First-principles data

We ran r2SCAN on CuRhO2 (space group P63/mmc) (T = 600 K) and found that its frequency at 50% cumulative lattice thermal conductivity for 100 nm grains is 156 cm⁻¹ and its frequency at 90% cumulative lattice thermal conductivity for 100 nm grains is 259 cm⁻¹. When tavorite-type LiNi(SO4)F is calculated with r²SCAN+U, the root mean square displacement (RMSD) of F along the crystallographic a axis at 298 K is 0.103 Å, the root mean square displacement (RMSD) of F along the crystallographic b axis at 298 K is 0.100 Å and the 298 K rms displacement ⟨u_c²⟩^(1/2) of fluorine atoms is 0.088 Å. We ran HSE06 + SOC on free carriers (electrons) in SrPdTeO6 (space group P312) and found that its thermopower S with 1e+18 carriers/cm³ at 600 K is -772 μV/K, its thermopower S with 1e+19 carriers/cm³ at 600 K is -574 μV/K, its thermopower S with 1e+20 carriers/cm³ at 600 K is -376 μV/K and its thermopower S with 1e+21 carriers/cm³ at 600 K is -185 μV/K. When zinc blende CdTe (space group F-43m) is calculated with r²SCAN+rVV10, the specific heat capacity at 300 K is 0.203 J/(g K). When wurtzite-stannite Cu2MgSiS4 is calculated with r2SCAN (remark: signs depend on the cell's orientation), the piezoelectric strain tensor component d15 is -3.7 pC/N, the piezoelectric strain tensor component d24 is -4.6 pC/N, the piezoelectric strain tensor component d31 is -2.4 pC/N, the piezoelectric strain tensor component d32 is -1.7 pC/N and the piezoelectric strain tensor component d33 is 4.0 pC/N. We ran r²SCAN+U and HSE06 on NiMnO2(OH) (space group Cmc21) (remark: signs depend on the cell's orientation) and found that its piezoelectric strain tensor component d15 is 0.7 pC/N, its piezoelectric strain tensor component d24 is 1.0 pC/N, its piezoelectric strain tensor component d31 is 0.5 pC/N, its piezoelectric strain tensor component d32 is 1.8 pC/N and its piezoelectric strain tensor component d33 is -3.3 pC/N. When AgInGeTe4 (space group I-4) is calculated with HSE06 + SOC, the Seebeck coefficient Sa of the undoped material at 600 K is 161 μV/K, the Seebeck coefficient Sa of the undoped material at 900 K is 130 μV/K, the Seebeck coefficient along c at zero doping and T = 600 K is -29 μV/K and the Seebeck coefficient along c at zero doping and T = 900 K is 56 μV/K. When free carriers (electrons) in SrB6 (space group Pm-3m) is calculated with HSE06 + SOC, the thermopower S with 1e+18 carriers/cm³ at 600 K is -242 μV/K, the thermopower S with 1e+19 carriers/cm³ at 600 K is -306 μV/K and the thermopower S with 1e+20 carriers/cm³ at 600 K is -135 μV/K.